Simulation summary

Cs4CdZnPb2 (space group C2/m, No. 12) / r²SCAN / a-axis lattice constant: 8.590 Å / b-axis length: 12.17 Å / c: 7.163 Å / mass density: 4.984 g/cm3 / average nearest-neighbor distance ⟨dNN⟩: 3.348 Å / lattice angle β of the conventional cell: 90.65 deg
C2H6Hg (space group P21/c, No. 14) / r2SCAN+D3(BJ) / a-axis lattice constant: 3.855 Å / b-axis length: 7.539 Å / c: 7.398 Å / mass density: 4.004 g/cm3 / average nearest-neighbor distance ⟨dNN⟩: 1.203 Å / lattice angle β of the conventional cell: 117.1 deg
NiCuIn (space group Imma, No. 74), at 4.5 GPa / GGA-PBEsol / a-axis lattice constant: 4.737 Å / b-axis length: 4.977 Å / c: 6.875 Å / mass density: 9.715 g/cm3 / average nearest-neighbor distance ⟨dNN⟩: 2.537 Å / average nearest-neighbor distance at the 16-coordinate In site: 2.880 Å
Ag3P11 (space group Cm) / r²SCAN / a-axis lattice constant: 13.03 Å / b-axis length: 7.574 Å / c: 6.625 Å / mass density: 3.857 g/cm3 / average nearest-neighbor distance ⟨dNN⟩: 2.252 Å / lattice angle β of the conventional cell: 118.9 deg [experiment: density = 3.88 g/cm³ (monoclinic, X-ray density, X-ray diffraction)]